1. α-molybdenum trichloride, neutral molybdenum-site vacancy, calculated in a cell of 32 atoms: rVV10 mean outward shift of the defect site's first shell of neighbours 0.018 Å, largest shift of a host atom 0.220 Å
2. LuReNiAl (F-43m), neutral Lu-on-Re antisite, 32-atom cell: GGA-PBEsol mean outward shift of the defect site's first shell of neighbours 0.173 Å, largest shift of a host atom 0.203 Å
3. ordered ZnS<sub>0.5</sub>Te<sub>0.5</sub> (P3m1), neutral tellurium on the zinc site (site 6 of 6), calculated in a cell of 36 atoms: GGA-PBEsol mean outward shift of the defect site's first shell of neighbours 0.279 Å, largest shift of a host atom 0.352 Å
4. Li₃AgBe₄P₄ (I4mm), neutral missing phosphorus atom (V_P) (site 1 of 3), simulation box of 24 atoms: GGA-PBE mean outward shift of the defect site's first shell of neighbours -0.142 Å, largest shift of a host atom 2.206 Å
5. CuPt-ordered GaAs<sub>0.5</sub>Sb<sub>0.5</sub>, neutral arsenic on the antimony site, calculated in a cell of 28 atoms: GGA-PBE mean outward shift of the defect site's first shell of neighbours -0.134 Å, largest shift of a host atom 0.138 Å
6. IrCo<sub>2</sub>Ni<sub>3</sub>Al<sub>6</sub> (I4/mmm), neutral aluminum-site vacancy (14-fold site), calculated in a cell of 24 atoms: GGA-PBE mean outward shift of the defect site's first shell of neighbours -0.026 Å, largest shift of a host atom 0.086 Å
7. Mo₂SSeTe₂ (Cm, no. 8), neutral V_S defect (site 2 of 2), simulation box of 24 atoms: rVV10 mean outward shift of the defect site's first shell of neighbours -0.044 Å, largest shift of a host atom 0.122 Å
8. ordered Cd<sub>0.5</sub>Hg<sub>0.5</sub>Te (P3m1), neutral tellurium-site vacancy (next to 3 Cd and 1 Hg), calculated in a cell of 36 atoms: GGA-PBEsol mean outward shift of the defect site's first shell of neighbours -0.648 Å, largest shift of a host atom 3.827 Å
9. marcasite-type ruthenium diantimonide (Pnnm), neutral ruthenium on the antimony site, calculated in a cell of 24 atoms: r²SCAN mean outward shift of the defect site's first shell of neighbours -0.135 Å, largest shift of a host atom 0.223 Å
10. Sc6In2GaN9 (P-31m), neutral N vacancy (site 3 of 3), 36-atom cell: GGA-PBE mean outward shift of the defect site's first shell of neighbours 0.109 Å, largest shift of a host atom 0.111 Å
11. ruthenium(III) bromide (RuBr<sub>3</sub>) (P6<sub>3</sub>/mcm), neutral ruthenium-site vacancy, calculated in a cell of 24 atoms: PBE+D3(BJ) mean outward shift of the defect site's first shell of neighbours -0.055 Å, largest shift of a host atom 0.250 Å
12. PdAu4Cu3Sn4 (C2/m), neutral Pd-on-Cu antisite (site 1 of 3), 36-atom cell: r²SCAN mean outward shift of the defect site's first shell of neighbours 0.031 Å, largest shift of a host atom 0.165 Å